## aqueous-phase conversion of [Sn(C₂H₆O₇P₂)(OH)(H₂O)]⁻ to [Sn(C₂H₄O₇P₂)(H₂O)₂]²⁻ with release of H⁺, ligand, in any protonation state: 1-hydroxyethane-1,1-diphosphonate
PBE0-D3(BJ)/SMD//B3LYP-D4 with no outer waters and a literature proton hydration energy results
remark: the same calculation in ωB97M-V/SMD missed its lab check; the method's mean absolute error on like measurements is 4.1 log units
pKa at 25 °C: 9.6

## Zn₂SnO₄ (P₄₁₂₂) with a 3.12% In fraction on the Zn sublattice (7.7×10²⁰ cm⁻³), periodically repeated neutral dopants, site with 6 O neighbors and point symmetry 2, r2SCAN lattice constants of the pristine host, no SOC
TASK on r2SCAN geometries results
remark: not checked against measurements; another form is close in energy, and other methods may prefer it
Fermi level above the conduction band edge: 0.888 eV